First-principles data

[SOGGA] tetragonal CoFe3La4N4Sn4 (I-42m, No. 121) (remark: doubtful: it includes the strain energy of another functional's geometry): mixing enthalpy with respect to P4/nmm LaCoSnN and P4/nmm LaFeSnN = 10.17 meV/atom